Compound, Symmetry, Case, Method, Remark, Result
monoclinic tungsten diphosphide (110) surface, -, slab thickness = 8.7 Å, HSE06, doubtful: it includes the strain energy of another functional's geometry, surface energy 1.5 J/m2
rhombohedral Ir3Sc4, "R-3m, #166", "La atom occupying a Sc lattice site (7-fold site), 1 of 16 replaced", r2SCAN, -, substitution energy 1.2 eV
rhombohedral SnAl2I6, "R3, #146", -, PET-OMAD-S+D3(BJ) (machine-learned potential), -, formation energy -0.8 eV/atom
SnBeSb2, -, "(110) surface slab, ca. 11 Å thick, in the ordered crystal's own setting, outermost Sb sites occupied by Bi", r2SCAN, -, density of states within about 0.2 eV of the Fermi level 0.060 states/eV per atom
Ti4InC2P, P-6m2, "Ta substituting for Ti (site 2 of 2), 1 in 16", LDA, -, density of states within about 0.4 eV of the Fermi level 0.475 states/eV per atom
1T-titanium ditelluride, "P-3m1, #164", "Al atom occupying a Ti lattice site, 1 of 9 replaced", HISS, -, density of states within about 0.4 eV of the Fermi level 0.155 states/eV per atom
orthorhombic AlPt3Fe2, "Cmmm, #65", "neutral Al-on-Fe antisite (site 1 of 3), 36 atoms per supercell", PBEsol, -, mean outward shift of the defect site's first shell of neighbours 0.019 Å; largest shift of a host atom 0.117 Å
cubic RhMoZr2, "Fm-3m, #225", "neutral Mo-on-Rh antisite, 32-atom supercell, referenced to the pure elements", r2SCAN-L, -, formation energy 2.1 eV
monoclinic ordered Na0.5Li0.5N3, "P2/m, #10", -, r2SCAN+D3(BJ), -, hole mass (harmonic mean over directions) 2.003 m_e
trigonal Li2H6PtO6, "P-3, #147", "two-dimensional crystal, N = 2 layers", rev-vdW-DF2, -, cleavage energy 0.7 J/m2
CrB-type scandium monosilicide, -, "Bi atom occupying a Sc lattice site, x_Bi = 7.14%", r2SCAN, -, lattice constant a 4.030 Å; lattice constant b 9.978 Å; lattice constant c 3.681 Å; mean distance from the doped site to its 7 nearest neighbours 3.022 Å; change in volume per atom 2.340 %
tetragonal Sn4IrPd3La2, "P-4m2, #115", "neutral La vacancy, 30 atoms per supercell", N12, -, density of states within about 0.4 eV of the Fermi level 0.617 states/eV per atom